Na2TiF6 [R3], (01-15) surface by DFT-r2SCAN -> γ_surf 0.3 J m-2
LiAuAl2 [Fm-3m], (331) surface by DFT-r2SCAN (remark: perhaps lowered by a distortion) -> γ_surf 0.6 J m-2
SnZrO3 [R-3, No. 148], (0001) surface plane by DFT-r2SCAN -> γ_surf 0.0 J m-2
RuRe3Y2 [P63/mmc, No. 194], (10-11) surface plane by DFT-r2SCAN -> γ_surf 2.3 J m-2
TaHf2ScO8 [Immm, No. 71], (010) surface plane by DFT-r2SCAN -> γ_surf 1.0 J m-2
NdGd3Ge4O14 [R-3m], (21-31) surface by DFT-r2SCAN (remark: may be polar) -> γ_surf 1.4 J m-2
GaMg2SbN4 [Pmn21, No. 31], (010) surface plane by DFT-r2SCAN -> γ_surf 1.3 J m-2
ordered Ba0.5Sr0.5OsIrB2 [P-4m2, No. 115], (001) surface plane by DFT-r2SCAN -> γ_surf 0.8 J m-2
Li6BP3O8 [Pm, No. 6], (001) surface plane by r2SCAN+rVV10 -> γ_surf 0.1 J m-2
WYBaRbO6 [F-43m, No. 216], (311) surface plane by DFT-r2SCAN (remark: may be polar) -> γ_surf 1.3 J m-2
NbZrMnK5O5F6 [P-421m, No. 113], (100) surface plane by r2SCAN+U+rVV10 -> γ_surf 0.9 J m-2
CdAsP [I212121, No. 24], (211) surface plane by DFT-r2SCAN -> γ_surf 0.6 J m-2
Ni4SiB [P-6, No. 174], (10-10) surface plane, ISPIN = 1 by DFT-r2SCAN -> γ_surf 2.3 J m-2
Zr8Tc [C2/m], (310) surface by DFT-r2SCAN -> γ_surf 1.7 J m-2
Li3PS4 [I-42m, No. 121], (001) surface plane by DFT-r2SCAN -> γ_surf 0.4 J m-2
V3TlO8 [P21/m, No. 11], (001) surface plane by DFT-r2SCAN -> γ_surf 0.1 J m-2